Calculated properties

crystal	space group	case	theory	remark	result
Ru	P6₃/mmc, #194	free-standing 0.64 nm thick (0001) film, 3 atomic planes, ordered array of 7.9 F adatoms per nm² on the upper surface	RPBE on rescaled r2SCAN geometries	this method missed its lab check on elements' work functions	work function (mean of the top and bottom faces) 5.64 eV
wurtzite AlN with 8.33% B on the cation sublattice	-	(0001) growth plane, -3% biaxial strain, disorder represented by a single quasi-random Al₄₄B₄N₄₈ supercell	PBEsol	the same calculation in HSE06 missed its lab check	computed band gap (counting any defect levels) 4.48 eV
amorphous indium-zinc oxide (1:3 In:Zn)	-	O atom (bonded to 1 In and 2 Zn; to 1 In and 3 Zn without the defect; 3.04 Å from the defect) at an O vacancy holding two H (charge 0; as two H on metals; the missing O was bonded to 3 In and 1 Zn; nearest metals In at 2.1 Å, Zn at 2.1 Å, In at 2.2 Å, In at 2.6 Å and Zn at 2.9 Å)	HSE06 on r2SCAN geometries	such values missed their lab check; a learned potential made the glass	quadrupole coupling C_Q of ¹⁷O 5.04 MHz
one K atom on a free-standing graphene monolayer with a divacancy and 4 substitutional N at its rim	-	-	r2SCAN+rVV10	not checked against measurements	barrier to pass through the sheet from where it lands 4.33 eV
tantalum cluster (n = 6) on a bare alpha-phase Al₂O₃(0001) substrate	-	non-reacted adsorption configuration	rev-vdW-DF2	the same calculation in r2SCAN+rVV10 missed its lab check; the flat form isn't level	energy of the heaped or upright form less the flat-lying form -0.07 eV
alpha-quartz SiO₂	P3₂21, #154	copper incorporated on the silicon sublattice, charge -1, spin 1, about C2 symmetry, nucleus: O with 2 Si at 1.60 to 1.62 Å, 4.33 Å from the atom with the most spin, mean of 2 alike	PBEsol on HSE06 geometries	-	isotropic ¹⁷O hyperfine coupling a -3.77 MHz; axial ¹⁷O hyperfine coupling b (A∥ = a + 2b) -0.96 MHz; quadrupole coupling eQVzz/h of ¹⁷O -5.15 MHz; net spin on the atom (in its Voronoi cell) 0.012 electrons
Ti(CH₃C(CH₂)CH₃)Br₃* → TiBr₃* + CH₃C(CH₂)CH₃* on the Al-terminated Al₃Ti(110) surface	-	-	harmonic transition-state theory on r2SCAN+rVV10//rev-vdW-DF2	the same calculation in rev-vdW-DF2 missed its lab check on barriers; may include the slab's own magnetism; the program warned about an electronic state	log10 of the backward rate constant in s⁻¹ (300 °C, per site at unit coverages) 6.7
S-substituted monoclinic ZrO₂(1̄11) (6.8 O/nm² replaced, initially bare surface)	-	reaction O(surface) + H2S(g) → S(surface) + H2O(g), 1.33 nm² surface cell	r2SCAN+rVV10	not checked against measurements	mean reaction energy (from zero up to this coverage) 0.24 eV; mean reaction energy (from 5.3 per nm² up to this coverage) 0.75 eV